crystal	space group	case	theory	remark	result
hydroxylated α-cristobalite SiO2(101) (single silanols, 4.9 OH/nm²)	-	reaction O-Y(MeCp)2* + H2O → O-Y(MeCp)(OH)* + MeCpH (co-reactant's ligand exchange; following O-H* + Y(MeCp)3 → O-Y(MeCp)2* + MeCpH; the grafted Y is bonded to one O and one OH of the surface), 1.63 nm² cell	rev-vdW-DF2//r2SCAN+rVV10	not checked against measurements; includes a rearrangement of the surface	ΔE_ads of the pre-reaction complex (negative when bound) -0.92 eV
clean AlAs(110)	-	reaction Te (adatom) + As (top layer) → Te (top layer) + As (adatom) (an adatom's exchange into the top layer), 1.36 nm² cell	RPBE//r2SCAN+rVV10	not checked against measurements	ΔrE 0.15 eV; reaction energy to the product, at the best site found 0.09 eV
polar orthorhombic (space group No. 29) ZrO2 co-substituted with Y (3.12% of cation sites) and Gd (3.12% of cation sites) plus compensating O-site vacancies (1.56% of O sites)	-	stress-free, one quasi-random Zr30YGdO63 cell	DFT-r2SCAN	not checked against measurements	a lattice parameter 5.299 Å; unit-cell edge b 5.088 Å; c-axis lattice constant 5.127 Å
a single Mo adatom on Ta(110) with Ge in a quarter of its top layer	-	-	r2SCAN+rVV10	not checked against measurements; the adatom is metastable, as it's lower once it enters or rearranges the surface; it may sink or react before it hops; the clean slab's structure differs between functionals; the added element's arrangement is assumed	surface exchange barrier 0.699 eV
wurtzite GaN	P63mc	B on Ga's site next to Fe on Ga's site, net spin 5 μB at charge 0 and 4 μB at charge -1	DFT-r2SCAN	-	mass-weighted atomic displacement between the relaxed 0 and -1 charge states 0.98 amu^½ Å; largest atomic displacement between the 0 and -1 charge states 0.08 Å
beryllium-doped HfO2, monoclinic P21/c polymorph, 3.12% cation-site substitution, 1.56% of O sites vacant as compensation	-	clamped to the polar phase's (111) plane at -2% biaxial strain, in its own lowest orientation, one quasi-random Hf31BeO63 cell	HSE06 on r2SCAN+rVV10 geometries	not checked against measurements; the monoclinic phase is strongly distorted	energy relative to the polar o-phase (Pca2_1) film -42.3 meV per formula unit
amorphous phase of In-Ga-Zn-O with 10:1:1 cation stoichiometry	-	O atom (bonded to 3 In and 1 Ga; 3.07 Å from the defect) at interstitial H (charge -1; as H on metal; nearest metals In at 1.8 Å, Zn at 2.7 Å, In at 2.9 Å, In at 3.3 Å and Ga at 3.3 Å)	LAK on r2SCAN geometries	such values missed their lab check; a learned potential made the glass; the structure isn't a minimum in HSE06; usually not the lowest form at this charge	electric quadrupole coupling constant C_Q of the O-17 nucleus -2.48 MHz
non-crystalline SiO2 with 1 mol of OH per 6 mol of Si (simulation cell Si36O75H6)	-	reaction Si-OH + HBr → Si-Br + H2O of one molecule with one Si-OH bond, at one 1.62 Å bond picked for a low product, with the attacked Si bonded to 4 O, and the leaving O to 1 H and 1 Si at an angle of 118° to the bond	transition-state theory on r2SCAN+rVV10	not checked against measurements; the glass is a bond-switching model; rough, as the saddle's unstable mode wasn't resolved; no tunnelling or back reaction	lg A at 900 °C (prefactor A in s⁻¹, incl. ZPVE contribution) 10.7
ordered Hf0.5Zr0.5O2	Pc, no. 7	tungsten–yttrium complex (WHf–YHf), an ordered alloy, in its lowest form at each charge	DFT-HSE06	the supercell may bias an open shell's anisotropy; not checked against measurements	algebraically smallest eigenvalue of Pij, the elastic dipole tensor, in the 0 charge state (positive if the crystal expands) 0.8 eV; second-largest principal component of the elastic dipole tensor for charge state 0 (positive if the defect expands the lattice) 3.7 eV; elastic dipole tensor, max. principal value (q = 0, > 0 for expansion) 5.3 eV
Si-C bond rupture in the Si(OH)3-CH2F model cluster by OH⁻(aq), representing a pristine or plasma-processed low-k film	-	3 further explicit waters, etchant at 1 mol/L, associative path	PBE0-D3(BJ)/SMD//B3LYP-D4	this method missed its lab check; the change with temperature is unreliable	log10 k (Eyring, per bond, k in s⁻¹, 80 °C, 1 M etchant) -3.7
ZrN (100) surface, bare before adsorption, with 19.1 × 10¹⁴ S atoms/cm² adsorbed	-	0.84 nm² cell	r2SCAN+rVV10	a rebuilt layer, which a real surface needn't reach; the slab may be too thin	average Bader charge of added S bonded to 4 Zr, at least one of which lies more than 0.6 Å above it -1.17 e; mean bond length d_S–Zr of an added S atom bound to 4 Zr with at least one of them over 0.6 Å higher than itself 2.685 Å
H-terminated Si(110) with an additional 6.4 H per nm²	-	recoil ejection of H from the surface, kick along the outward normal to the H atom, which has 1 H-Si bond to the surface and is outermost, 1.25 nm² cell at 0 K	r2SCAN molecular dynamics	not checked against measurements	estimated residual outward kinetic energy of H after escape, for a recoil energy of 4.058 eV 0.11 eV; estimated residual outward kinetic energy of H after escape, for a recoil energy of 5.649 eV 1.75 eV
heavily beryllium-doped BAs (F-43m, 1.1×10²¹ dopant atoms/cm³ on 3.12% of the boron sites)	-	periodic array of neutral dopants, at the undoped r2SCAN lattice, no spin-orbit coupling	LAK on r2SCAN geometries	the same calculation in HSE06 missed its lab check	rigid-band optical mass of the undoped host at the same hole density 0.357 m₀; unscreened plasma energy of the undoped host in the rigid-band approximation at the same hole concentration 2.10 eV
Ru(C2H5)Cp(CO)2 adsorbed on Ru(10-15) precovered with 8.9 CO per nm²	-	1.69 nm² cell	r2SCAN+rVV10//rev-vdW-DF2	the same calculation in rev-vdW-DF2 missed its lab check on clean surfaces	ΔE_ads (negative for stable adsorption) -3.01 eV
InP (F-43m) with Sc on 3.12% of the In sites (6.1×10²⁰ cm⁻³)	-	periodic array of neutral dopants, at the undoped r2SCAN+rVV10 lattice, no spin-orbit coupling	TASK on r2SCAN geometries	not checked against measurements	center of the conduction-band Sc d level relative to the valence band edge 2.68 eV; bottom of the Sc d level in the conduction band, measured from the valence band maximum 2.45 eV; upper edge of the Sc d level in the conduction band relative to the VBM 3.07 eV; electron occupancy of the resonant Sc d level in the CB 0.0 %; Sc-projected weight of the Sc d resonance in the conduction band 54 %
amorphous phase of In-Ga-Zn-O with 5:1:3 cation stoichiometry	-	O atom (bonded to 2 In, 1 Ga and 1 Zn; 3.23 Å from the defect) at interstitial H (charge -1; as H on metal; nearest metals In at 1.8 Å, In at 1.9 Å, Zn at 2.8 Å, Ga at 2.9 Å and Zn at 3.2 Å)	DFT-r2SCAN	not checked against measurements; a learned potential made the glass; usually not the lowest form at this charge; without the cell's charged background, about 0.2 eV higher per unit of positive charge; with the core hole its sign may differ	initial-state O 1s core-level shift (CLS) from the mean O binding energy in the defect-free film -0.22 eV; initial-state O 1s core-level shift (CLS) from the same atom's binding energy in the pristine structure -0.24 eV